Computed values

When Cs5Cu3I2Cl6 (No. 63) is calculated with r²SCAN+rVV10, the electron density-of-states effective mass is 0.41 m_0, the effective density of states in the conduction band at 300 K is 6.5e+18 per cm³, the E_CB2 − E_CB1 is 0.91 eV, the hole effective mass is 6.6 m_0, the effective hole mass for density of states calculations is 6.4 m_0 and the effective valence band density of states (300 K) is 4.1e+20 per cm³. When silver monofluoride (No. 194) is calculated with r2SCAN meta-GGA, the electron density-of-states effective mass is 0.41 m_0, the effective density of states in the conduction band at 300 K is 6.7e+18 per cm³, the E_CB2 − E_CB1 is 4.10 eV, the hole effective mass is 3.0 m_0, the effective hole mass for density of states calculations is 15 m_0 and the effective valence band density of states (300 K) is 1.4e+21 per cm³. We ran r²SCAN+rVV10 on C11H6N2O (No. 14) and found that its electron density-of-states effective mass is 8.6 m_0, its effective density of states in the conduction band at 300 K is 6.3e+20 per cm³, its E_CB2 − E_CB1 is 0.00 eV, its hole effective mass is 8.7 m_0, its effective hole mass for density of states calculations is 8.6 m_0 and its effective valence band density of states (300 K) is 6.4e+20 per cm³. When NaBiCd2Cl8 (No. 10) is calculated with r²SCAN+rVV10, the electron density-of-states effective mass is 1.1 m_0, the effective density of states in the conduction band at 300 K is 2.7e+19 per cm³, the E_CB2 − E_CB1 is 0.64 eV, the hole effective mass is 2.1 m_0, the effective hole mass for density of states calculations is 3.5 m_0 and the effective valence band density of states (300 K) is 1.7e+20 per cm³.